Computed values

Bi$_2$Te$_3$ in R$\bar{3}$m, No. 166 | PBE+D3 | ΔH$_f$: -0.26 eV atom⁻¹ [measured: formation enthalpy = -77.4 kJ/mol (298 K)]
ordered Ta$_{1.5}$Nb$_{1.5}$Ga$_2$ in Amm2, No. 38 | PET-OMat-S (machine-learned potential) | ΔH$_f$: -0.30 eV atom⁻¹
ordered CoGe$_{0.4}$Si$_{0.6}$ in P4/mmm, No. 123 | MACE-MPA-0 (machine-learned potential) | ΔH$_f$: -0.28 eV atom⁻¹
Zn$_4$Ni$_3$Cu in I4/mmm, No. 139 | DFT-PBEsol | ΔH$_f$: -0.23 eV atom⁻¹
Ti2NiSn in Ama2 | PW91 (remark: doubtful: it includes the strain energy of another functional's geometry) | ΔH$_f$: -0.24 eV atom⁻¹
TlRbCl$_3$ in Fm$\bar{3}$m, No. 225 | MS2 (remark: doubtful: it includes the strain energy of another functional's geometry) | ΔH$_f$: -1.33 eV atom⁻¹
Be2Br3Cl in Cm | DFT (LDA) (remark: doubtful: it includes the strain energy of another functional's geometry) | ΔH$_f$: -1.37 eV atom⁻¹
ordered Zr$_{0.5}$Ti$_{0.5}$O$_2$ in C2/m, No. 12 | DFT-PBE | ΔH$_f$: -3.23 eV atom⁻¹ [measured: Zr0.5Ti0.5O2 (Pbcn): formation enthalpy = -3.4964 eV/atom (298 K)]